{"formula": "hafnium copper germanide HfCuGe", "sg": "I4/mmm, #139", "case": "(001) surface plane, 6.7 Å slab", "xc": "DFT-LDA", "remark": "doubtful: it includes the strain energy of another functional's geometry", "surface energy γ [J/m^2]": 2.00}
{"formula": "In3NP2(11-20) surface", "sg": "P3m1, #156", "case": "5.9 Å slab", "xc": "PET-OMAD-S (machine-learned potential)", "surface energy γ [J/m^2]": 0.66}
{"formula": "zinc-blende CdSe", "sg": "F-43m", "case": "(110) surface, 8.6 Å film", "xc": "GGA-PBE", "remark": "doubtful: it includes the strain energy of another functional's geometry", "surface energy γ [J/m^2]": 0.26}
{"formula": "β-Sn3N4(10-10) surface", "case": "7.6 Å slab", "xc": "GGA-PBEsol", "surface energy γ [J/m^2]": 1.32}